## double perovskite CaMoO6Sr2, (010)-oriented surface, O termination above O and Sr, from the bulk band edges
hybrid DFT (HSE06) results
conduction band minimum below the vacuum level: 3.55 eV

## BaAg2CuV2O8 (P-1), (001) surface, ending in half a plane of Cu over O, O, Ag, O, V, O and Ba, from the bulk band edges
DFT (r2SCAN) results
ionisation energy: 5.93 eV

## AgInMg2Se4 (Cm), substitutional zinc on the indium site (ZnIn)
r2SCAN+rVV10 with HSE06 band edges results
remark: further charges may be stable
number of unpaired electrons per defect of charge 0: 1
number of unpaired electrons per defect of charge -1: 0.00

## Br4InLi (C2/m)
r2SCAN+rVV10 results
shortest In–Br distance: 2.60 angstrom
shortest Li–Br distance: 2.72 angstrom